| Crystal | System | Method | Remark | Result |
|---|---|---|---|---|
| slab model of the orthorhombic Pca21 ZrO2 (111) surface (free-standing, 2 cation layers) | polar axis c, with 4 H2O taken up on each face and 1 × (H⁺ taken off on the positive face and H⁺ added on the negative face) per 46 Å² cell | one-shot HSE06 on r2SCAN+rVV10 orbitals and geometries | this method missed its lab check; some molecules are loosely bound and turn easily; sensitive to the arrangement of H; the k-mesh can miss a band edge | ionization energy from the bulk VBM at the positive polar surface 6.94 eV; IE from the bulk valence band edge (P⁻ face) 6.29 eV |
| a free-standing (001) film of 6 cation layers cut from polar orthorhombic (Pca21) HfO2 | polar axis c, with 1 × (NH2⁻ added on the positive face and H⁺ added on the negative face) per 26 Å² cell | HSE06 on r2SCAN+rVV10 geometries | not checked against measurements; sensitive to the arrangement of H; the k-mesh can miss a band edge | ionisation potential at the positive polar surface 5.88 eV; ionization energy of the negative polar surface 7.15 eV; electron affinity χ of the positively poled surface 1.17 eV; electron affinity (negative polarization face) 2.44 eV; computed band gap (counting any surface states) 4.70 eV |
| free-standing Hf0.5Zr0.5O2 slab (parent phase: monoclinic P21/c, orientation: (-101), cation layers: 8) | Hf and Zr in alternate planes, with 2 × (O replaced by 2 F) on each face per 35 Å² cell | one-shot HSE06 on r2SCAN+rVV10 orbitals and geometries | not checked against measurements; the k-mesh can miss a band edge | IP (average of both sides) 9.98 eV; depth of the conduction band minimum below the vacuum level, averaged over both faces 4.39 eV; computed band gap (counting any surface states) 5.59 eV |
| unsupported (110) slab of rutile SnO2 (space group P42/mnm) containing 4 cation layers | 2×1 cell, with 2 × (O replaced by NH) on each face per 43 Å² cell | r2SCAN+rVV10 | the same calculation in HSE06 missed its lab check; sensitive to the arrangement of H; the k-mesh can miss a band edge | ionization energy from the bulk VBM averaged over both surfaces 6.65 eV |